Computed values

* ScCsO2 in P63/mmc, No. 194: QSGW with the vertex bandgap Eg (QSGW + vertex) 5.39 eV, minimum direct band gap from QSGW with vertex corrections 6.01 eV
* In2BeS4 in I-4, No. 82: r2SCAN+rVV10 net spin moment 0.00 μB per atom
* Au4Pt5Pd3 in P-1, No. 2: DFT (PBEsol) net spin moment 0.00 μB per atom
* Zr8PtAs4Te8 in R-3m, No. 166: DFT (r2SCAN) average volume per atom 25.0 Å³/atom
* Fe3ScSi2 in P6/mmm, No. 191, (30-31) slab: DFT (r2SCAN) electron work function 3.99 eV
* PbVO4H in P-1, No. 2, (010) slab: r2SCAN+rVV10 ionization energy 5.46 eV
* Ba4InN2 in C2/m, (111) surface: r2SCAN+rVV10 γ_surf 0.29 J/m²
* CaAlCrO4 in Pnma: DFT (r2SCAN) bulk modulus 199 GPa
* Co2BeO4 in Pnma, No. 62: r2SCAN+U ΔHf -1.74 eV/atom
* Ti28Au12Si2C21 in P-3, (0001) surface: the study of adsorption in HSE06 (starting from r2SCAN's structures) hydrogen adsorption energy calculated with the HSE06 hybrid functional -0.38 eV, chlorine adsorption energy calculated with the HSE06 hybrid functional -0.84 eV, HSE06 adsorption energy difference ΔE_H* − ΔE_Cl* 0.46 eV
* Ti2SiB2 in P-6m2, No. 187: DFT (r2SCAN) ΔHf -0.89 eV/atom
* La3GdW6O24 in C2: DFT (r2SCAN) elastic shear modulus 27 GPa, E-modulus 71 GPa